Calculated properties

1. Nb5Mo (Cmmm): PET-OMat-S (machine-learned potential) (remark: without LO-TO splitting) highest optical phonon frequency at Γ 235 1/cm
2. hcp Mn (P63/mmc, #194): r²SCAN (remark: without LO-TO splitting) highest optical phonon frequency at Γ 128 1/cm
3. Y2NS (R3m, #160): PET-OMat-S (machine-learned potential) (remark: without LO-TO splitting) highest optical phonon frequency at Γ 372 1/cm
4. Cs2PbCl2At2 (I4/mmm, #139), at a pressure of 6 GPa: PET-MAD-S 1.6 (machine-learned potential) (remark: without LO-TO splitting) highest optical phonon frequency at Γ 244 1/cm
5. InGa3AlN5 (R3m), +1.6% biaxial strain in the (0001) plane: GFN1-xTB (tight binding) (remark: without LO-TO splitting) highest optical phonon frequency at Γ 516 1/cm
6. C6N4 (P21/c, #14), at a pressure of 1.5 GPa: HSE06+D3(BJ) (remark: without LO-TO splitting) highest optical phonon frequency at Γ 2399 1/cm
7. Ti6In2O (P-3m1): HSE06 (remark: without LO-TO splitting) highest optical phonon frequency at Γ 436 1/cm
8. CdMgSSe (R3m, #160), -0.75% isotropic strain within the (0001) plane: PBEsol (remark: without LO-TO splitting) highest optical phonon frequency at Γ 360 1/cm
9. Li2MgZn (Fm-3m, #225): HSE12s (remark: without LO-TO splitting) highest optical phonon frequency at Γ 342 1/cm
10. rocksalt ZrN (Fm-3m, #225), +2.25% shear, axes [001] and [110]: HSE06 (remark: without LO-TO splitting) highest optical phonon frequency at Γ 510 1/cm
11. BaMgO2 (P3121): PBEsol (remark: without LO-TO splitting) highest optical phonon frequency at Γ 625 1/cm
12. Mg3Ti2 (R-3m, #166): PBEsol (remark: without LO-TO splitting) highest optical phonon frequency at Γ 302 1/cm
13. GaGe2Sb (I-42d), at 6 GPa: r²SCAN (remark: without LO-TO splitting) highest optical phonon frequency at Γ 309 1/cm
14. La6InAgZn4 (I4/mmm): PBEsol (remark: without LO-TO splitting) highest optical phonon frequency at Γ 138 1/cm
15. MgGeN2 (Cm, #8): PBEsol (remark: without LO-TO splitting) highest optical phonon frequency at Γ 790 1/cm
16. Ni2AuCu3 (P4/mmm, #123): HSE06 (remark: without LO-TO splitting) highest optical phonon frequency at Γ 250 1/cm